First-principles data

We ran DFT-r2SCAN on Pb4MnTi3O12 in I4mm and found that its formation enthalpy is -2.32 eV atom⁻¹.

When CsCu2NbTe4 in Ama2 is calculated with r2SCAN+rVV10, the formation enthalpy is -0.59 eV atom⁻¹.

We ran r2SCAN+rVV10 on Ca2Y4Te5Cl2 in R-3m and found that its formation enthalpy is -1.88 eV atom⁻¹.

When HoRh3B2 in P6/mmm is calculated with DFT-r2SCAN, the formation enthalpy is -0.79 eV atom⁻¹.

We ran DFT-HSE06 on HgAl2SiP4 in I-42m and found that its formation enthalpy is -0.44 eV atom⁻¹.

When Mo2FeAl4B2 in Pmmn is calculated with DFT-r2SCAN, the formation enthalpy is -0.40 eV atom⁻¹.

We ran DFT-r2SCAN on CoMn5O4 in P4mm and found that its formation enthalpy is -1.44 eV atom⁻¹.

We ran HSE06+D3 on CaSn2N2 in R-3m and found that its formation enthalpy is -0.39 eV atom⁻¹.

We ran DFT-r2SCAN on Ca2Sn3O8 in C2/m and found that its formation enthalpy is -2.28 eV atom⁻¹.

We ran r2SCAN+D4 on TmOBr in R-3m and found that its formation enthalpy is -3.31 eV atom⁻¹.

When Hg2CdZnS4 in I-42m is calculated with r2SCAN+rVV10, the formation enthalpy is -0.53 eV atom⁻¹.

When Cu3CdO4 in Pm-3n is calculated with r2SCAN+U, the formation enthalpy is -0.88 eV atom⁻¹.